First-principles data

TiNi5 [Cmmm] (-3% uniaxial strain along [001]) was studied in r2SCAN (remark: without LO-TO splitting), where its highest-frequency Γ mode without LO–TO splitting equals 289 cm^-1. CuGa2AsS2 [I-4m2] was studied in r2SCAN, where its cell volume per atom equals 20.0 Å3/atom.